Calculated properties

crystal & symmetry & system & method & remark & result & observed \\
\hline
Li$_3$Mg & Fm$\bar{3}$m & - & PBE+D4 & - & C44 16.45 GPa; Hill-averaged Poisson ratio 0.342 & - \\
NaLiBi$_2$O$_6$ & R3 & - & MACE-MPA-0 (machine-learned potential) & - & C44 9.09 GPa; Hill-averaged Poisson ratio 0.298; longitudinal sound speed in the polycrystalline material 3.375 km s⁻¹; speed of sound (shear waves, polycrystal) 1.812 km s⁻¹; Debye temperature Θ$_D$ from the average sound velocity 248.5 K & - \\
Al$_4$HfTaC$_5$ & R3m & - & MACE-MPA-0 (machine-learned potential) & - & C44 105.5 GPa & - \\
Ge$_2$PbC$_3$ & P3m1 & - & MACE-MPA-0 (machine-learned potential) & doubtful: it relaxed to a cell whose proportions differ from the given one's by over 8% & C44 27.00 GPa; Hill-averaged Poisson ratio 0.281; longitudinal sound speed in the polycrystalline material 4.311 km s⁻¹; speed of sound (shear waves, polycrystal) 2.381 km s⁻¹; Debye temperature Θ$_D$ from the average sound velocity 321.0 K & - \\
TiCuBi & P6$_3$/mmc & - & SevenNet-l3i5 (machine-learned potential) & doubtful: it relaxed to a cell whose proportions differ from the given one's by over 8% & C44 23.83 GPa; Hill-averaged Poisson ratio 0.459 & - \\
ZrTaCSi & R3m & - & SevenNet-l3i5 (machine-learned potential) & - & C44 98.37 GPa; Hill-averaged Poisson ratio 0.299; longitudinal sound speed in the polycrystalline material 5.711 km s⁻¹; speed of sound (shear waves, polycrystal) 3.060 km s⁻¹; Debye temperature Θ$_D$ from the average sound velocity 412.0 K & - \\
CdHgSeTe & P3m1 & - & PET-OMAD-S (machine-learned potential) & - & C44 10.51 GPa; Hill-averaged Poisson ratio 0.373; longitudinal sound speed in the polycrystalline material 3.003 km s⁻¹; speed of sound (shear waves, polycrystal) 1.353 km s⁻¹; Debye temperature Θ$_D$ from the average sound velocity 144.0 K & - \\
In$_2$AlAs$_2$Sb & P3m1 & - & PBE & doubtful & C44 21.69 GPa; Hill-averaged Poisson ratio 0.344; empirical-model Hv 2.504 GPa; longitudinal sound speed in the polycrystalline material 3.773 km s⁻¹; speed of sound (shear waves, polycrystal) 1.843 km s⁻¹; Debye temperature Θ$_D$ from the average sound velocity 198.5 K & - \\
GeSi$_{11}$ & P3m1 & - & SevenNet-l3i5 (machine-learned potential) & - & C44 35.83 GPa & - \\
aluminum phosphate & I$\bar{4}$ & - & MACE-MPA-0 (machine-learned potential) & - & C44 17.49 GPa; Hill-averaged Poisson ratio 0.116; longitudinal sound speed in the polycrystalline material 5.130 km s⁻¹; speed of sound (shear waves, polycrystal) 3.380 km s⁻¹; Debye temperature Θ$_D$ from the average sound velocity 433.8 K & AlPO4 (α-quartz type, P3121): Poisson's ratio = 0.09 (298 K, Hill average from single-crystal constants, ultrasonic pulse), longitudinal speed of sound = 5.29 km/s (298 K, Hill average from single-crystal constants, ultrasonic pulse), transverse speed of sound = 3.55 km/s (298 K, Hill average from single-crystal constants, ultrasonic pulse), Debye temperature = 492.5 K (298 K, from elastic constants, ultrasonic pulse) \\
fcc platinum & - & - & PBEsol & - & C44 78.76 GPa & C44 = 76.5 GPa (single crystal, 300 K) \\
NbAs & I41md & - & PBE & - & C44 80.58 GPa & - \\
CoAl$_5$ & R$\bar{3}$c & - & PET-OMat-S (machine-learned potential) & - & C44 15.31 GPa & - \\
Y2SSe2 & P-6m2 & - & PET-OMat-S (machine-learned potential) & - & C44 9.86 GPa & - \\
rutile tin dioxide & - & started as Imma & rigid-ion Morse (force field) & - & C44 125.5 GPa; energy relative to the rutile phase 0.000 meV per atom & C44 = 103.1 GPa (cassiterite (rutile structure), 298 K) \\
Cd$_2$BiAsSe$_6$ & P31m & - & PET-OMat-S (machine-learned potential) & - & C44 2.89 GPa & - \\
ZrRuCoSi$_2$ & I$\bar{4}$m2 & - & PET-OMat-S (machine-learned potential) & - & C44 85.66 GPa; Hill-averaged Poisson ratio 0.287; longitudinal sound speed in the polycrystalline material 6.512 km s⁻¹; speed of sound (shear waves, polycrystal) 3.561 km s⁻¹; Debye temperature Θ$_D$ from the average sound velocity 482.4 K & - \\
RuCoNi & I4mm & - & MACE-MPA-0 (machine-learned potential) & - & C44 148.6 GPa; Hill-averaged Poisson ratio 0.274; longitudinal sound speed in the polycrystalline material 6.209 km s⁻¹; speed of sound (shear waves, polycrystal) 3.464 km s⁻¹; Debye temperature Θ$_D$ from the average sound velocity 501.3 K & - \\
Sc$_3$PO$_7$ & R3m & - & MACE-MPA-0 (machine-learned potential) & - & C44 48.45 GPa; Hill-averaged Poisson ratio 0.362; longitudinal sound speed in the polycrystalline material 7.121 km s⁻¹; speed of sound (shear waves, polycrystal) 3.308 km s⁻¹; Debye temperature Θ$_D$ from the average sound velocity 465.9 K & - \\
AlBP$_2$ & P$\bar{4}$m2 & - & MACE-MPA-0 (machine-learned potential) & - & C44 56.00 GPa; Hill-averaged Poisson ratio 0.277; empirical-model Hv 6.314 GPa; longitudinal sound speed in the polycrystalline material 7.188 km s⁻¹; speed of sound (shear waves, polycrystal) 3.990 km s⁻¹; Debye temperature Θ$_D$ from the average sound velocity 527.7 K & - \\
In2Ga3Sb5 & R3m & - & SevenNet-l3i5 (machine-learned potential) & - & C44 12.96 GPa & - \\
rock-salt InP & Fm-3m & - & r2SCAN+SOC & - & C44 34.50 GPa & - \\
Hf2VN3 & P-3m1 & - & PET-MAD-S 1.6 (machine-learned potential) & - & C44 181.8 GPa; Hill-averaged Poisson ratio 0.261; longitudinal sound speed in the polycrystalline material 6.116 km s⁻¹; speed of sound (shear waves, polycrystal) 3.479 km s⁻¹; Debye temperature Θ$_D$ from the average sound velocity 522.9 K & - \\
BaFe$_2$PbO$_6$ & P4/mmm & - & MACE-MPA-0 (machine-learned potential) & - & C44 78.80 GPa; Hill-averaged Poisson ratio 0.319; longitudinal sound speed in the polycrystalline material 5.732 km s⁻¹; speed of sound (shear waves, polycrystal) 2.955 km s⁻¹; Debye temperature Θ$_D$ from the average sound velocity 421.6 K & - \\